crystal  system  method  remark  result
non-crystalline Ga-Zn oxide of metal composition Ga:Zn = 2:1  O atom (bonded to 2 Ga and 1 Zn; 2.88 Å from the defect) at an O vacancy holding one H (charge -1; as H on metal; the missing O was bonded to 3 Ga; nearest metals Ga at 1.5 Å, Ga at 2.0 Å, Zn at 2.7 Å, Ga at 2.8 Å and Zn at 3.4 Å)  HSE06 on r²SCAN geometries  such values missed their lab check; a learned potential made the glass; metals trap two of the electrons  quadrupole coupling C_Q of ¹⁷O 4.66 MHz
non-crystalline In-Ga oxide of metal composition In:Ga = 3:1  O atom (bonded to 2 In and 2 Ga; 3.74 Å from the defect) at interstitial H (charge -1; as a hydroxyl; nearest metals In at 2.4 Å, Ga at 2.6 Å, In at 2.6 Å, In at 2.7 Å and In at 2.8 Å)  LAK on r²SCAN geometries  such values missed their lab check; a learned potential made the glass; it may ionize in a larger cell; metals trap two of the electrons, and in HSE06 such forms are almost never as stable as charge +1  quadrupole coupling C_Q of ¹⁷O -3.96 MHz
In-Ga-Zn oxide (amorphous, 1:4:1 metal atomic ratio)  O atom (of a hydroxyl; neighbours Ga at 1.85 Å (which has 5 O), Zn at 1.94 Å (4 O); H at 0.989 Å; 0.99 Å from the defect) at an O vacancy holding two H (charge +2; as one H on metal and a hydroxyl; the missing O was bonded to 3 Ga and 1 Zn; nearest metals Ga at 1.8 Å, Ga at 2.0 Å, Ga at 2.4 Å, Zn at 2.7 Å and Ga at 3.5 Å)  r²SCAN  such values missed their lab check; a learned potential made the glass; the sign means little, as η is near 1  quadrupole coupling C_Q of ¹⁷O 5.92 MHz; field-gradient asymmetry η 0.90
a-InGaZnO₄  O atom (bonded to 2 In and 1 Zn; 3.34 Å from the defect) at an O vacancy holding two H (charge 0; as one H on metal and a hydroxyl; the missing O was bonded to 3 In; nearest metals In at 2.0 Å, In at 2.2 Å, In at 2.3 Å, Zn at 3.0 Å and In at 3.2 Å)  r²SCAN  such values missed their lab check; a learned potential made the glass; includes a lasting rearrangement of the glass  quadrupole coupling C_Q of ¹⁷O 3.00 MHz; field-gradient asymmetry η 0.67
amorphous In-Zn oxide (In:Zn = 1:2)  O atom (of a hydroxyl; neighbours Zn at 1.88 Å (which has 4 O), In at 2.13 Å (5 O); H at 1.016 Å; 1.02 Å from the defect) at interstitial H (charge +1; as a hydroxyl; nearest metals Zn at 2.3 Å, In at 2.7 Å, Zn at 2.8 Å, In at 2.9 Å and Zn at 3.0 Å)  LAK on r²SCAN geometries  such values missed their lab check; a learned potential made the glass; includes a lasting rearrangement of the glass; the sign means little, as η is near 1  quadrupole coupling C_Q of ¹⁷O -4.38 MHz; field-gradient asymmetry η 0.82
non-crystalline In-Zn oxide of metal composition In:Zn = 1:3  O atom (bonded to 1 In and 3 Zn at 1.92 to 2.13 Å), quenched, defect-free, sample ID 6  HSE06 on r²SCAN geometries  such values missed their lab check; a learned potential made the glass; the sign means little, as η is near 1  quadrupole coupling C_Q of ¹⁷O -2.04 MHz
In-Ga-Zn oxide (amorphous, 2:1:1 metal atomic ratio)  O atom (bonded to 3 In and 1 Ga; 3.04 Å from the defect) at an O vacancy (charge +2; the missing O was bonded to 2 In and 1 Ga; nearest metals In at 2.0 Å, In at 2.3 Å, Ga at 2.5 Å, In at 3.1 Å and In at 3.4 Å)  r²SCAN  such values missed their lab check; a learned potential made the glass; includes a lasting rearrangement of the glass  quadrupole coupling C_Q of ¹⁷O 1.93 MHz; field-gradient asymmetry η 0.84
a-Ga₂O₃  O atom (bonded to 3 Ga; 3.90 Å from the defect) at interstitial H (charge -1; as H on metal; nearest metals Ga at 1.6 Å, Ga at 2.5 Å, Ga at 3.0 Å, Ga at 3.2 Å and Ga at 3.3 Å)  LAK on r²SCAN geometries  such values missed their lab check; a learned potential made the glass; usually not the lowest form at this charge; includes a lasting rearrangement of the glass  quadrupole coupling C_Q of ¹⁷O 6.00 MHz
In-Ga-Zn oxide (amorphous, 3:1:1 metal atomic ratio)  O atom (bonded to 2 In and 2 Zn at 1.95 to 2.39 Å), quenched, defect-free, sample ID 8  r²SCAN  such values missed their lab check; a learned potential made the glass; the sign means little, as η is near 1  quadrupole coupling C_Q of ¹⁷O 3.49 MHz; field-gradient asymmetry η 0.94
In-Ga-Zn oxide (amorphous, 5:1:6 metal atomic ratio)  O atom (bonded to 3 In and 1 Zn; 3.45 Å from the defect) at interstitial H (charge +1; as a hydroxyl; nearest metals In at 2.6 Å, Zn at 2.7 Å, In at 2.8 Å, In at 2.8 Å and Ga at 2.9 Å)  LAK on r²SCAN geometries  such values missed their lab check; a learned potential made the glass  quadrupole coupling C_Q of ¹⁷O 1.62 MHz
amorphous In-Ga-Zn oxide (In:Ga:Zn = 2:1:3)  O atom (bonded to 4 Zn; 3.42 Å from the defect) at an O vacancy (charge 0; the missing O was bonded to 2 In and 2 Zn; nearest metals In at 1.3 Å, Zn at 2.1 Å, In at 2.4 Å, Zn at 3.1 Å and Zn at 3.1 Å)  HSE06 on r²SCAN geometries  such values missed their lab check; a learned potential made the glass  quadrupole coupling C_Q of ¹⁷O 2.43 MHz
In-Ga-Zn oxide (amorphous, 1:3:2 metal atomic ratio)  O atom (bonded to 2 In and 1 Ga; 3.02 Å from the defect) at an O vacancy (charge +2; the missing O was bonded to 1 In and 2 Ga; nearest metals In at 2.2 Å, Ga at 2.4 Å, Ga at 2.8 Å, Ga at 2.9 Å and Zn at 3.0 Å)  HSE06 on r²SCAN geometries  such values missed their lab check; a learned potential made the glass  quadrupole coupling C_Q of ¹⁷O 4.85 MHz
non-crystalline Ga-Zn oxide of metal composition Ga:Zn = 1:5  O atom (bonded to 1 Ga and 3 Zn; 2.82 Å from the defect) at an O vacancy (charge 0; the missing O was bonded to 2 Ga and 1 Zn; nearest metals Ga at 1.5 Å, Ga at 1.5 Å, Zn at 2.1 Å, Zn at 3.0 Å and Zn at 3.4 Å)  LAK on r²SCAN geometries  such values missed their lab check; a learned potential made the glass  quadrupole coupling C_Q of ¹⁷O -3.01 MHz
non-crystalline In-Ga oxide of metal composition In:Ga = 1:5  O atom (bonded to 1 In and 2 Ga; 2.08 Å from the defect) at an O vacancy (charge +2; the missing O was bonded to 3 Ga; nearest metals Ga at 1.9 Å, Ga at 1.9 Å, Ga at 2.0 Å, Ga at 3.5 Å and Ga at 3.6 Å)  r²SCAN  such values missed their lab check; a learned potential made the glass  quadrupole coupling C_Q of ¹⁷O 6.05 MHz; field-gradient asymmetry η 0.58
non-crystalline Ga-Zn oxide of metal composition Ga:Zn = 5:1  O atom (bonded to 3 Ga; 3.73 Å from the defect) at interstitial H (charge +1; as a hydroxyl; nearest metals Ga at 2.4 Å, Zn at 2.5 Å, Zn at 2.5 Å, Ga at 2.6 Å and Ga at 2.8 Å)  r²SCAN  such values missed their lab check; a learned potential made the glass  quadrupole coupling C_Q of ¹⁷O 5.27 MHz; field-gradient asymmetry η 0.57
non-crystalline In-Zn oxide of metal composition In:Zn = 2:1  O atom (bonded to 3 In and 1 Zn at 2.01 to 2.19 Å), quenched, defect-free, sample ID 4  r²SCAN  such values missed their lab check; a learned potential made the glass  quadrupole coupling C_Q of ¹⁷O 1.28 MHz; field-gradient asymmetry η 0.61
In-Ga-Zn oxide (amorphous, 3:1:2 metal atomic ratio)  O atom (bonded to 1 In, 1 Ga and 1 Zn; 3.44 Å from the defect) at an O vacancy with one H 4.0 Å away (charge -1; as H on metal; the missing O was bonded to 2 In and 2 Zn; the metals nearest to the vacant site are In at 1.3 Å, In at 1.7 Å, In at 2.8 Å, Zn at 3.8 Å and Ga at 3.8 Å)  r²SCAN  such values missed their lab check; a learned potential made the glass; metals trap two of the electrons, and in HSE06 such forms are almost never as stable as charge +1  quadrupole coupling C_Q of ¹⁷O 5.93 MHz; field-gradient asymmetry η 0.77
a-In₂O₃  O atom (bonded to 4 In; 2.31 Å from the defect) at interstitial H (charge +1; as a hydroxyl; nearest metals In at 2.4 Å, In at 2.4 Å, In at 2.5 Å, In at 2.7 Å and In at 3.5 Å)  r²SCAN  such values missed their lab check; a learned potential made the glass; the structure isn't a minimum in HSE06; the sign means little, as η is near 1  quadrupole coupling C_Q of ¹⁷O -1.82 MHz; field-gradient asymmetry η 0.91
non-crystalline In-Ga oxide of metal composition In:Ga = 1:1  O atom (bonded to 3 In; to 3 In and 1 Ga without the defect; 2.96 Å from the defect) at an O vacancy holding one H (charge -1; as H on metal; the missing O was bonded to 4 In; nearest metals In at 2.0 Å, In at 2.1 Å, In at 2.3 Å, In at 2.4 Å and In at 3.8 Å)  LAK on r²SCAN geometries  such values missed their lab check; a learned potential made the glass; it may ionize in a larger cell; metals trap two of the electrons, and in HSE06 such forms are almost never as stable as charge +1  quadrupole coupling C_Q of ¹⁷O 1.72 MHz
non-crystalline Ga-Zn oxide of metal composition Ga:Zn = 1:1  O atom (bonded to 2 Ga and 1 Zn at 1.80 to 2.05 Å), quenched, defect-free, sample ID 6  r²SCAN  such values missed their lab check; a learned potential made the glass  quadrupole coupling C_Q of ¹⁷O 4.96 MHz; field-gradient asymmetry η 0.67
In-Ga-Zn oxide (amorphous, 1:2:1 metal atomic ratio)  O atom (bonded to 2 Ga and 1 Zn at 1.84 to 1.88 Å), quenched, defect-free, sample ID 8  r²SCAN  such values missed their lab check; a learned potential made the glass  quadrupole coupling C_Q of ¹⁷O 5.99 MHz; field-gradient asymmetry η 0.30
non-crystalline In-Ga oxide of metal composition In:Ga = 1:2  O atom (bonded to 3 Ga at 1.89 to 1.94 Å), quenched, defect-free, sample ID 5  HSE06 on r²SCAN geometries  such values missed their lab check; a learned potential made the glass  quadrupole coupling C_Q of ¹⁷O 3.42 MHz
non-crystalline In-Ga oxide of metal composition In:Ga = 2:1  O atom (bonded to 2 In and 1 Ga at 1.80 to 2.11 Å), quenched, defect-free, sample ID 6  HSE06 on r²SCAN geometries  such values missed their lab check; a learned potential made the glass  quadrupole coupling C_Q of ¹⁷O 5.95 MHz
non-crystalline In-Zn oxide of metal composition In:Zn = 5:1  O atom (bonded to 2 In and 2 Zn; 2.91 Å from the defect) at an O vacancy holding two H (charge 0; as two H on metals; the missing O was bonded to 2 In and 1 Zn; nearest metals Zn at 1.9 Å, In at 2.2 Å, In at 2.4 Å, Zn at 3.2 Å and In at 3.4 Å)  r²SCAN  such values missed their lab check; a learned potential made the glass; the structure isn't a minimum in HSE06; the sign means little, as η is near 1  quadrupole coupling C_Q of ¹⁷O 3.27 MHz; field-gradient asymmetry η 0.91